rutile SnO2, Si_Sn center, defect charge +1, electron spin 1/2, point symmetry close to C_2v
functional: DD-PBE0 on HSE06 geometries
sum of O atomic spin populations: 1.02 electrons
sum of Si atomic spin populations: -0.01 electrons
sum of Sn atomic spin populations: -0.02 electrons

ZnO, V_Zn–Sn_Zn center, charge q = +2, electron spin 1, symmetry ≈ Cs
functional: DD-PBE0 on HSE06 geometries
sum of O atomic spin populations: 1.96 electrons
sum of Sn atomic spin populations: 0.00 electrons
sum of Zn atomic spin populations: 0.04 electrons

α-quartz SiO2 [P3221], P on Si's site next to a vacancy of O, charge 0, spin 1/2, about C1 symmetry
functional: PBEsol on HSE06 geometries
sum of O atomic spin populations: 0.30 electrons
sum of P atomic spin populations: 0.29 electrons
sum of Si atomic spin populations: 0.41 electrons

monoclinic ZrO2 [P2_1/c], O_i–O_i center, charge state +1, total spin 1/2, approximate point group C1
functional: HSE06
sum of O atomic spin populations: 1.03 electrons
sum of Zr atomic spin populations: -0.03 electrons

Si, O_i–Zn_Si center, q = -1, S = 1/2, approximate Cs symmetry
functional: HSE06
sum of O atomic spin populations: 0.05 electrons
sum of Si atomic spin populations: 0.81 electrons
sum of Zn atomic spin populations: 0.14 electrons

rutile TiO2 [P4_2/mnm], V_O center, charge state 0, total spin 1, approximate point group C1
functional: r²SCAN on HSE06 geometries
sum of O atomic spin populations: 0.03 electrons
sum of Ti atomic spin populations: 1.98 electrons